First-principles data

SSiSr₃ [Imma] by LDA -> calculated band gap 0.40 eV
AlCoLa₂O₆ [R-3], Zn substituting for Co, 1 out of 4 by GGA-PBEsol (remark: doubtful: the cells may be in different spin or electronic states, so their differences needn't come from the stated change) -> calculated widest band gap in the vicinity of the Fermi level 0.630 eV
V2Pd [Fd-3m] by LAK -> N(E) within ~0.4 eV of E_F 0.878 states/eV per atom
BaNCOI [Pnma], P substituting for C, 1 in 8 by HSE06 -> energy of substitution 1.35 eV
NaCuF3 [Pnma], (100) surface, 11.1 Å film by r²SCAN+D3(BJ) (remark: doubtful: it includes the strain energy of another functional's geometry) -> E_surf 0.52 J/m^2
Ag₃Se₄V [P-43m] by SCAN+rVV10 -> enthalpy of formation -0.31 eV atom⁻¹
Al₂As₂Sr [P6₃/mmc], neutral Sr interstitial, 40-atom supercell by HSE06 -> calculated widest band gap in the vicinity of the Fermi level 0.499 eV, calculated E_LUMO − E_HOMO 0.499 eV
BaPt4B4 [I4/m], Ga substituting for B, 1 in 12 by GGA-PBEsol -> N(E) within ~0.4 eV of E_F 0.256 states/eV per atom